crystal & space group & system & functional & result & measured \\
\hline
Heusler Co2VSi & - & - & r2SCAN meta-GGA & mass per unit volume 7.33 g/cm³; ΔE vs. competing phases -59 meV per atom; atomisation energy per atom 5.16 eV/atom; D(E_F) 0.67 per eV per atom & - \\
BaFeO4 & I41/amd, no. 141 & - & DFT (PBE) & magnetic moment 0.00 μB per atom & - \\
RbMg8Se8Br & Pmc21, no. 26 & - & r2SCAN meta-GGA & volume 27.6 Å3/atom & - \\
RbSbCl6 & R-3, no. 148 & - & DFT (PBE) & mass per unit volume 2.59 g/cm³; ΔE vs. competing phases 12 meV per atom; atomisation energy per atom 2.60 eV/atom & - \\
Lu2O2Te & I4/mmm, no. 139 & - & HSE06 hybrid DFT & calculated direct gap E_g^dir 2.88 eV & - \\
Li2(ClO2)(ClO4) & Pmn21 & - & HSE06 hybrid DFT & calculated direct gap E_g^dir 5.26 eV & - \\
NaBiTi2O6 & I4mm, no. 107 & - & r2SCAN meta-GGA & magnetic moment 0.00 μB per atom & - \\
TiMnPt & P4/nmm & - & r2SCAN meta-GGA & mass per unit volume 10.75 g/cm³; atomisation energy per atom 5.20 eV/atom; D(E_F) 0.533 per eV per atom & - \\
Cs2CaBrCl3 & Cmcm & - & HSEsol & magnetic moment 0.00 μB per atom & - \\
Ba2BeP2 & Pmmn, no. 59 & - & r2SCAN+rVV10 & E_f -1.03 eV/atom & - \\
NbICl3 & Imm2 & - & r2SCAN meta-GGA & r2SCAN electronic dielectric constant 6.67 & - \\
Nd2O2S & P-3m1, no. 164 & - & DFT (PBE) & mass per unit volume 6.21 g/cm³; ΔE vs. competing phases -112 meV per atom & density = 6.22 g/cm³ \\
BaInGa & P63mc, no. 186 & - & r2SCAN meta-GGA & E_f -0.54 eV/atom & - \\
FeF3 & P42/mnm, no. 136 & - & r2SCAN+U & current spin polarization P (maximized over direction) 0.0 %; largest altermagnetic splitting between spin-up and spin-down bands 0.00 eV; average altermagnetic spin splitting 0.000 eV; energy of the lowest non-altermagnetic order relative to the lowest altermagnetic order -4.2 meV per magnetic atom & - \\
Li8Cu3Sb4 & P-43m, no. 215 & spin polarization neglected & r2SCAN meta-GGA & E_f -0.49 eV/atom & - \\
BePdF6 & P1, no. 1 & - & r2SCAN+rVV10 & shear elastic modulus 29.3 GPa; E 71.1 GPa & - \\